{"formula": "amorphous SiO₂ film surface with an areal OH density of 4.1/nm²", "case": "reaction [C4H12NSi]* + Ru(chd)(CO)3 → [C4H12NSi]Ru(chd)(CO)2* + CO (Ru(chd)(CO)3 = tricarbonyl(1,3-cyclohexadiene)ruthenium) at a full inhibitor layer of bis(dimethylamino)dimethylsilane (bound by SiMe2(NMe2)2 + H* → SiC4H12N* + C2H7N; 2.1 per nm²), 1.45 nm² supercell", "xc": "optB88-vdW//r2SCAN+rVV10", "remark": "not checked against measurements; an unconfirmed saddle; one patch of a glass that a learned potential made; the slab has a lower form", "saddle-point energy relative to the isolated reactants [eV]": 1.02, "ETS − EIS, with the adsorbed state as initial state (IS) [eV]": 2.01}
{"formula": "a-Si₃N₄ surface bearing 4.3 NH₂ groups and 4.3 NH groups per nm²", "case": "reaction N-H* + Hf(OiPr)4 → N-Hf(OiPr)3* + iPrOH (Hf(OiPr)4 = tetraisopropoxohafnium) at a full inhibitor layer of acetylacetone (enol) (bound by Hacac + NH2* → C5H7O2* + NH3; 3.4 per nm²), 1.16 nm² supercell", "xc": "rev-vdW-DF2//r2SCAN+rVV10", "remark": "not checked against measurements; from a constrained structure, not a true saddle; its edge-sharing tetrahedra may be unusually reactive; one patch of a glass that a learned potential made; the slab has a lower form", "saddle-point energy relative to the isolated reactants [eV]": 4.50, "shift of the transition-state energy by the inhibitor, inhibited less uninhibited surface, each at its best site [eV]": 5.37}